{"formula": "C40 tungsten disilicide", "case": "+1.6% (0001) biaxial strain", "xc": "PBE", "lowest optical phonon at the zone centre (negative if imaginary) [cm⁻¹]": 141.2}
{"formula": "Pb2NbSnO6", "sg": "P4/mmm", "xc": "MACE-MPA-0 (machine-learned potential)", "lowest optical phonon at the zone centre (negative if imaginary) [cm⁻¹]": -83.26}
{"formula": "tetragonal In₂AsSb", "sg": "P4̄m2", "xc": "PBE+D3(BJ)", "lowest optical phonon at the zone centre (negative if imaginary) [cm⁻¹]": 37.65}
{"formula": "SiH", "sg": "P-3m1", "case": "-1% biaxial strain in the (0001) plane", "xc": "PET-MAD-S 1.6+D3(BJ) (machine-learned potential)", "lowest optical phonon at the zone centre (negative if imaginary) [cm⁻¹]": 402.5}
{"formula": "trigonal Ge₅Si", "sg": "P3m1", "case": "1.5 GPa", "xc": "Tersoff (force field)", "lowest optical phonon at the zone centre (negative if imaginary) [cm⁻¹]": 94.20}
{"formula": "bismuth tellurochloride", "case": "2D form, uniaxial strain εxx = -0.8%, x ∥ shortest lattice vector", "xc": "PBE+D3", "lowest optical phonon at the zone centre (negative if imaginary) [cm⁻¹]": 96.88}
{"formula": "orthorhombic GeSi₂", "sg": "Imm2", "case": "+1.6% (001) biaxial strain", "xc": "GFN1-xTB (tight binding)", "lowest optical phonon at the zone centre (negative if imaginary) [cm⁻¹]": 88.52}
{"formula": "orthorhombic V₄CN₃", "sg": "Pmmm", "xc": "MACE-MPA-0 (machine-learned potential)", "lowest optical phonon at the zone centre (negative if imaginary) [cm⁻¹]": 31.55}